First-principles data

Na2SnI4 (space group Cmmm) by hybrid DFT (HSE06) -> formation enthalpy -1.1 eV/atom
Rh3IrMg4 (space group No. 166), cadmium-for-magnesium substitution (next to 3 Ir and 5 Rh), substitution level 1/16 by DFT (r2SCAN) -> a 4.383 angstrom, cell parameter along the c axis 21.46 angstrom, doped-site bond distance d_avg, averaged over the 8 nearest neighbours 2.714 angstrom, relative change in volume per atom 0.812 %
CrV7 (100) surface (space group No. 139), slab thickness = 8.3 Å by DFT (PBEsol) -> electronic density of states near the Fermi level (within about 0.2 eV) 1.454 states/eV per atom
AlNbZrC (space group No. 187) by DFT (PBEsol) -> volume 15 Å³/atom
ZrNb4Mn5 (space group P4/mmm) by HSE12s -> calculated VBM–CBM gap 0.0 eV
Cd2Zn2S3Se (space group R3m) by SevenNet-0 (machine-learned potential) -> formation enthalpy -0.7 eV/atom
Nb2VC2 (space group P4/mbm) by DFT (PBEsol) -> electronic density of states near the Fermi level (within about 0.4 eV) 0.462 states/eV per atom, G_VRH 170.7 GPa, VRH Young's modulus 428.8 GPa, C11 510.8 GPa, C12 175.0 GPa, C13 188.4 GPa
ordered In0.5Al0.5P0.5Sb0.5 (space group No. 26), neutral antisite antimony on the indium sublattice, 32-atom supercell, referenced to the pure elements by PET-MAD-S 1.6 (machine-learned potential) -> formation energy E_f 1.8 eV
Co3La3Sb (0001) surface (space group No. 176), slab thickness = 10.6 Å by hybrid DFT (HSE06) -> magnetic moment 0.5 μB per atom
CrTl2AgCl6 (010) surface (space group No. 12), slab thickness = 10.3 Å by DFT (PBEsol) -> electron affinity χ 5.0 eV
SrBa2Sb2 (11-20) surface (space group No. 164), slab thickness = 8.6 Å by TASK -> electron affinity χ 1.3 eV
ZrNiGe (space group P4/nmm) by DFT (r2SCAN) -> formation enthalpy -0.8 eV/atom
Al4Ti2Sc (space group No. 139), neutral titanium vacancy, 28-atom supercell, referenced to the pure elements by hybrid DFT (HSE06) (remark: doubtful: it includes the strain energy of another functional's geometry) -> formation energy E_f 2.4 eV
AlGa4Cu3La2 (space group No. 115), neutral antisite lanthanum on the gallium sublattice (site 1 of 3), 30-atom supercell, referenced to the pure elements by DFT (PBEsol) (remark: doubtful) -> formation energy E_f 1.9 eV
ordered AgInS0.5Se1.5 (space group No. 5), oxygen-for-sulfur substitution, substitution level 1/4 by MACE-MPA-0 (machine-learned potential) -> ΔE_sub -0.8 eV
Sn2CuMn3S8 (space group No. 160), neutral antisite copper on the sulfur sublattice (4-fold site), 28 atoms per supercell by DFT (PBEsol) -> electronic density of states near the Fermi level (within about 0.4 eV) 0.586 states/eV per atom, spin polarization near the Fermi level -26.85 %, net spin magnetization integrated over the cell 8.788 Bohr magnetons, largest atomic spin magnetic moment 1.896 Bohr magnetons